DFT results

formula  space group  case  theory  remark  result
ordered Ge0.2Si0.8C  I-4m2  neutral native C interstitial (C_i), supercell size: 50 atoms  PW91  doubtful: the moment doesn't fit the electron count, so bands are partly filled on this k-mesh  cell spin magnetic moment 1.852 μB; maximum site-projected spin moment 0.323 μB
alpha-divanadium pentoxide  -  neutral vanadium vacancy (Vac_V), supercell size: 28 atoms  LDA  doubtful: the moment doesn't fit the electron count, so bands are partly filled on this k-mesh  cell spin magnetic moment 0.648 μB; maximum site-projected spin moment 0.374 μB
ordered Ga0.5Al0.5P  P3m1  neutral Al vacancy (V_Al), supercell size: 36 atoms  PBEsol  -  cell spin magnetic moment 1.073 μB; maximum site-projected spin moment 0.176 μB
cobalt(II) aluminate  Fd-3m  neutral Al on the Co site (Al_Co), supercell size: 28 atoms  r2SCAN  doubtful: the moment doesn't fit the electron count, so bands are partly filled on this k-mesh  cell spin magnetic moment 2.733 μB; maximum site-projected spin moment 2.392 μB
ordered CdS0.25Se0.75  Cm  Bi-for-Se substitution (Bi_Se) (site 1 of 3), 1 in every 12 substituted  r2SCAN  doubtful: the moment doesn't fit the electron count, so bands are partly filled on this k-mesh  cell spin magnetic moment 0.778 μB; maximum site-projected spin moment 0.182 μB
GeSi2O6  C2  N-for-O substitution (N_O) (site 3 of 3), x_N = 4.17%  PBE  -  cell spin magnetic moment 1 μB; maximum site-projected spin moment 0.542 μB
ZrSiC2  P6_3mc  neutral C vacancy (V_C) (3-fold site), supercell size: 32 atoms  PBEsol  doubtful: the moment doesn't fit the electron count, so bands are partly filled on this k-mesh  cell spin magnetic moment 0.861 μB; maximum site-projected spin moment 0.043 μB
GeSiS4  I-4  P substituting for S, 1 in 20  LDA  -  cell spin magnetic moment 1 μB; maximum site-projected spin moment 0.754 μB
BiGaO3  R3c  N substituting for O, 16.7% N  LDA  -  cell spin magnetic moment 0.982 μB; maximum site-projected spin moment 0.340 μB
geikielite (magnesium titanium trioxide)  -  Sb-for-Ti substitution (Sb_Ti), 1 in every 8 substituted  SCAN  -  cell spin magnetic moment 1 μB; maximum site-projected spin moment 0.218 μB
ScAlN2  P3m1  O substituting for N (next to 3 Al and 1 Sc), 1 in 18  LDA  doubtful  cell spin magnetic moment 0.135 μB; maximum site-projected spin moment 0.023 μB
cotunnite (PbCl2)  Pnma  neutral Cl vacancy (3-fold site), 24-atom cell  PW91  -  cell spin magnetic moment 0.999 μB; maximum site-projected spin moment 0.221 μB
Ni3Al2  P4/mmm  Co substituting for Ni (next to 4 Al and 10 Ni), 1 in 24  PBEsol  doubtful  cell spin magnetic moment 2.402 μB
W3MoS7Se  P3m1  neutral Mo vacancy (V_Mo), supercell size: 48 atoms  PBE+D3(BJ)  doubtful: the moment doesn't fit the electron count, so bands are partly filled on this k-mesh  cell spin magnetic moment 1.692 μB; maximum site-projected spin moment 0.197 μB
Ge2SiN4  Cc  neutral N vacancy (V_N) (site 2 of 4), supercell size: 28 atoms  r2SCAN  -  cell spin magnetic moment 1 μB; maximum site-projected spin moment 0.096 μB
ordered Hg0.2Mg0.8S  Cm  P-for-S substitution (P_S) (site 2 of 5), 1 in every 15 substituted  PBEsol  doubtful: the moment doesn't fit the electron count, so bands are partly filled on this k-mesh  cell spin magnetic moment 0.556 μB; maximum site-projected spin moment 0.095 μB
Mg2TiSiO6  R3  Nb-for-Ti substitution (Nb_Ti), 1 in every 4 substituted  PBEsol  -  cell spin magnetic moment 0.999 μB; maximum site-projected spin moment 0.372 μB
antimony selenide iodide  Pnma  As-for-Se substitution (As_Se), 1 in every 8 substituted  PBE+D3(BJ)  -  cell spin magnetic moment 0.965 μB; maximum site-projected spin moment 0.141 μB
zinc monosulfide  Cm  neutral Zn vacancy (V_Zn) (site 6 of 7), supercell size: 42 atoms  PBEsol  doubtful: the moment doesn't fit the electron count, so bands are partly filled on this k-mesh  cell spin magnetic moment 0.525 μB; maximum site-projected spin moment 0.056 μB
In6PAs5  P3m1  neutral As vacancy (site 4 of 5), 36-atom cell  PBEsol  doubtful: the moment doesn't fit the electron count, so bands are partly filled on this k-mesh  cell spin magnetic moment 0.617 μB; maximum site-projected spin moment 0.037 μB
BaSrTi2O6  Pm  neutral Ti vacancy, 30-atom cell  PBEsol  -  cell spin magnetic moment 4 μB; maximum site-projected spin moment 0.605 μB
AlPS4  I-4  neutral Al-on-P antisite, 30-atom cell  mBJ  -  cell spin magnetic moment 2 μB; maximum site-projected spin moment 0.345 μB
TaVP2  C2  Fe substituting for V (site 2 of 2), 16.7% Fe  PBEsol  doubtful: the moment doesn't fit the electron count, so bands are partly filled on this k-mesh  cell spin magnetic moment 1.862 μB; maximum site-projected spin moment 1.426 μB
W2S3Se  C2/m  Bi substituting for W (next to 4 S and 2 Se), 1 in 8  HSE06  -  cell spin magnetic moment 1 μB; maximum site-projected spin moment 0.121 μB
ordered W0.5Mo0.5S2  P-6m2  Fe-for-Mo substitution (Fe_Mo), (0001)-oriented, in-plane biaxial strain of +2%, 1 of 4 sites doped  PBEsol  doubtful  cell spin magnetic moment 2.062 μB; maximum site-projected spin moment 2.008 μB
Mg2SnSiN4  C2  Bi substituting for Sn, 1 in 4  SCAN  -  cell spin magnetic moment 1 μB; maximum site-projected spin moment 0.241 μB
Mg5ZnO6  Cmmm  neutral Mg vacancy (site 3 of 3), 24-atom cell  r2SCAN  -  cell spin magnetic moment 2 μB; maximum site-projected spin moment 0.240 μB
GeBi2Te4  -  neutral Bi on the Te site (Bi_Te) (next to 3 Ge) in a sheet, biaxial strain ε∥ = +1%, cell size 28 atoms  PBEsol  doubtful  cell spin magnetic moment 0.323 μB; maximum site-projected spin moment 0.030 μB
K4I3Cl  Pm-3m  neutral Cl vacancy, 32-atom cell  RPBE  doubtful: the moment doesn't fit the electron count, so bands are partly filled on this k-mesh  cell spin magnetic moment 0.749 μB; maximum site-projected spin moment 0.077 μB
In4P2AsSb  R3m  neutral P vacancy (V_P) (site 2 of 2), supercell size: 32 atoms  r2SCAN  doubtful  cell spin magnetic moment 0.343 μB; maximum site-projected spin moment 0.040 μB
B2NP  P3m1  neutral P on the B site (P_B) (4-fold site), supercell size: 36 atoms  PBE  doubtful  cell spin magnetic moment 0.206 μB; maximum site-projected spin moment 0.016 μB
lithium silver oxide (LiAg3O2)  Ibam  neutral Ag vacancy (V_Ag) (8-fold site), supercell size: 24 atoms  PBEsol+D3  doubtful  cell spin magnetic moment 0.057 μB; maximum site-projected spin moment 0.008 μB